Simulation summary

| formula | system | functional | result |
|---|---|---|---|
| bimolecular oxidative-addition reaction between Pt(CH3)2(g) and SiH4(g) producing PtH(SiH3)(CH3)2(g) | - | ωB97X-D3(BJ) | Hirshfeld charge on the Pt in the first reactant 0.17 e; Si-H distance (reacting bond in the second reactant) 1.48 Å; Si-H Mayer bond order (reacting bond in the second reactant) 0.96; Hirshfeld charge on the Si in the second reactant 0.29 e |
| gas-phase oxidative addition Pt(CH3)2(cod) + CH3OH → PtH(CH3O)(CH3)2(cod) | cod: 1,5-cyclooctadiene | ωB97X-D3(BJ) | Hirshfeld charge on the Pt in the first reactant 0.36 e; O-H distance (reacting bond in the second reactant) 0.96 Å; O-H Mayer bond order (reacting bond in the second reactant) 0.98; Hirshfeld charge on the O in the second reactant -0.26 e |
| the gas-phase oxidative addition Pt(PF3)3 + H2 → PtH2(PF3)3 | - | ωB97X-D3(BJ) | Hirshfeld charge on the Pt in the first reactant -0.03 e; H-H distance (reacting bond in the second reactant) 0.76 Å; H-H Mayer bond order (reacting bond in the second reactant) 1.00 |
| gas-phase oxidative addition Pt(CH3)2(cod) + CH4 → PtH(CH3)3(cod) | cod: 1,5-cyclooctadiene | ωB97X-D3(BJ) | Hirshfeld charge on the Pt in the first reactant 0.36 e; C-H distance (reacting bond in the second reactant) 1.10 Å; C-H Mayer bond order (reacting bond in the second reactant) 1.00; Hirshfeld charge on the C in the second reactant -0.17 e |